Calculated properties

Compound; System; Functional; Shortest Sc-N distance (center to ligand) [Å]; Longest Sc-N distance (center to ligand) [Å]; Sc-O distance [Å]; N-Sc-N angle [degrees]; Smallest N-Sc-O angle [degrees]; Largest N-Sc-O angle [degrees]
gaseous Sc(NMe2)2(OH)⁺; doublet, cation of: bis(dimethylamido)(hydroxo)scandium; ωB97X-D3(BJ); 1.914; 2.249; 1.835; 115; 108; 121